{"formula": "reduced-density amorphous InGaZnO4 (ρ = 5.24 g cm⁻³)", "case": "O atom (neighbours Ga at 1.84 Å (which has 4 O), Ga at 1.89 Å (4 O), Zn at 2.01 Å (5 O); 2.53 Å from the defect) at an O vacancy holding one H (charge -1; as H on metal; the missing O was bonded to 2 In and 1 Ga; nearest metals In at 1.6 Å, In at 2.0 Å, In at 2.9 Å, In at 3.5 Å and Ga at 3.5 Å)", "xc": "HSE06 on r2SCAN geometries", "remark": "such values missed their lab check; a learned potential made the glass; metals trap two of the electrons, and in HSE06 such forms are almost never as stable as charge +1", "C_Q(¹⁷O) [MHz]": 4.83, "electric-field-gradient (EFG) asymmetry η": 0.43}